Calculated properties

compound; system; theory; remark; ⟨E⟩ − E_VBM of the lowest majority-spin V d conduction-band level [eV]; lower edge of the lowest majority-spin V d band in the conduction band relative to the VBM [eV]; upper edge of the lowest majority-spin V d band in the conduction band, above the VBM [eV]; occupation of the lowest majority-spin V d state in the CB [%]; vanadium share of the lowest majority-spin V d band in the conduction band [%]
3C-SiC (F-43m) with V on 6.25% of the Si sites (3.0×10²¹ cm⁻³); periodic array of neutral dopants, at the undoped r2SCAN lattice, site symmetry -42m, no spin-orbit coupling; TASK on r²SCAN geometries; "not checked against measurements; another form is close in energy, and other methods may prefer it"; 2.82; 2.07; 3.65; 0.0; 66